Formula & Functional & Remark & Result & measured \\
\hline
rutile-structured SiO$_2$(110)–Pd(111) interface & r2SCAN+rVV10 with HSE06 band edges & - & electron barrier 3.78 eV & Pd on SiO2 (amorphous): Schottky barrier for electrons 4.2 eV (film) \\
Ni$_2$Ga$_3$ on a diamond(111) substrate & r2SCAN with HSE06 band edges & this method failed its lab check & electron barrier 4.30 eV; hole barrier 1.00 eV & - \\
TaRu on a Si(001) substrate & r2SCAN with HSE06 band edges & this method failed its lab check & electron barrier 0.55 eV; hole barrier 0.57 eV & - \\
Co(0001) on ScN(001) (rock salt structure) & r2SCAN+rVV10 with HSE06 band edges & - & electron barrier -0.14 eV & - \\
Hf on a c-BN(001) substrate & r2SCAN with HSE06 band edges & this method failed its lab check & electron barrier 2.96 eV; hole barrier 2.82 eV & - \\
P-6m2 WN(0001)/P6$_3$mc CdS(0001)A interface & r2SCAN+rVV10 with HSE06 band edges & this method failed a lab check: a barrier's change between two metals on one substrate & electron barrier 0.33 eV; hole barrier 1.86 eV & - \\
CoSi2 on Si(111), with segregated S & r2SCAN with HSE06 band edges & this method failed its lab check & electron barrier 0.13 eV; hole barrier 0.99 eV & - \\
ZnAl$_2$O$_4$(001)–W(110) interface & r2SCAN+rVV10 with HSE06 band edges & - & electron barrier 2.58 eV & - \\
AlN(10−10)–Sn(100) interface & r2SCAN+rVV10 with HSE06 band edges & - & electron barrier 2.58 eV & - \\
GaN–a-Y$_{0.9}$Si$_{0.1}$O$_{1.55}$ interface & r2SCAN with hybrid band edges & a learned potential made the glass; this method failed a lab check: barrier for electrons & electron barrier 1.593 eV & - \\
Ti$_2$Pd on an AlN(000-1) substrate & r2SCAN with HSE06 band edges & this method failed its lab check & electron barrier 1.31 eV; hole barrier 4.30 eV & - \\
P6$_3$/mmc Cd(0001)/P4$_2$/nmc ZrO$_2$(001) interface & r2SCAN+rVV10 with HSE06 band edges & this method failed a lab check: a barrier's change between two metals on one substrate & electron barrier 0.73 eV; hole barrier 4.97 eV & - \\